First-principles data

Formula	Space group	Functional	Remark	d(log moment)/d(log volume)	Inverse volume compressibility [GPa]	experiment
Fe2Tb2Si2C	C2/m	DFT-r2SCAN	4f moments left out	3.44	106	-
intermetallic Y2ScZn2	P4/mbm	DFT-r2SCAN	-	1.05	63.1	-
intermetallic Sc2PdSn2	C2/m	DFT-r2SCAN	-	0.01	88.5	-
strontium lanthanum iridium oxide (Sr2LaIrO6)	P21/c	DFT-r2SCAN	-	0.05	134	-
yttrium iron silicide (YFeSi2)	P21/m	DFT-r2SCAN	-	16.5	102	-
intermetallic Ni3Ir	C2/m	DFT-r2SCAN	-	1.41	244	-
intermetallic Y4Co3Cu	Pmm2	DFT-r2SCAN	-	1.27	66.8	-
Zr2VAuN	P4/mmm	DFT-r2SCAN	-	1.06	174	-
manganese cobalt gallium silicide (Mn2Co4GaSi)	R-3m	DFT-r2SCAN	-	0.47	217	-
nickel telluride (Ni5Te)	P-62m	DFT-r2SCAN	-	5.28	179	-
Cu2FeGa	P4/mmm	DFT-r2SCAN	-	1.13	144	-
intermetallic Y8CoAu2	C2/m	DFT-r2SCAN	-	1.02	55.8	-
calcium manganese rhodium arsenide (CaMnRhAs2)	I-4m2	DFT-r2SCAN	-	0.35	66.6	-
europium indium arsenide (EuIn2As2)	P63/mmc	r²SCAN+rVV10	-	0.01	54.1	-
intermetallic CaLa2Ni6	P6/mmm	DFT-r2SCAN	-	1.11	87.2	-
intermetallic Ti5Mn7	P-3m1	DFT-r2SCAN	-	2.72	62.9	-
Heusler Pd2MnGe	Fm-3m	DFT-r2SCAN	-	0.33	149	-
Mn2CoRu	P4/mmm	DFT-r2SCAN	-	0.81	194	-
C15 Co2Zr	Fd-3m	DFT-r2SCAN	-	1.80	166	bulk modulus = 153 GPa
dicobalt phosphide	Pnma	DFT-r2SCAN	-	2.13	195	-
intermetallic Zr2MnPt	P4/mmm	DFT-r2SCAN	-	1.08	121	-
cobalt boride (Co7B3)	P63mc	DFT-r2SCAN	-	0.88	249	-
intermetallic ScNi4Cu	F-43m	DFT-r2SCAN	-	17.4	160	-
intermetallic Y4CoGa3	Pmm2	DFT-r2SCAN	-	0.87	67.8	-